We ran HISS on the point defect Cu_Si in low quartz (SiO2) (net spin 4 μB at charge +1 and 3 μB at charge 0) (remark: the same atoms are lower as another defect) and found that its mass-weighted displacement ΔQ between charge states +1 and 0 is 4.23 amu^½ Å and its maximum ionic displacement between the +1 and 0 charge states is 0.31 Å.